Calculated properties

Ag3AsO4 in P-43n, on the lattice of Ag3PO4; PBE (remark: doubtful); ⟨d⟩ from the As site to its 4 NNs 1.718 Å